Simulation summary

Within rev-vdW-DF2, the reaction Sc(CH3C(CH2)CH3)Br2* → ScBr2* + CH3C(CH2)CH3* on Al/Sc-terminated Al3Sc(111) is found to have a Sc–C distance in the transition state, breaking bond of 3.37 Å, a magnitude of the TS imaginary frequency with the slab atoms held fixed of 30 cm^-1, a net charge on the adsorbate at the saddle point (Bader partitioning) of -0.96 e and a ZPE difference between transition state and initial state of -0.07 eV.